Simulation summary

formula & symmetry & functional & E_form [eV per atom] & measured \\
\hline
YAlO₃ & P6₃cm, hexagonal & DFT-r2SCAN & -3.5 & YAlO3 (perovskite, Pnma): formation enthalpy = -1813.4 kJ/mol (298 K) \\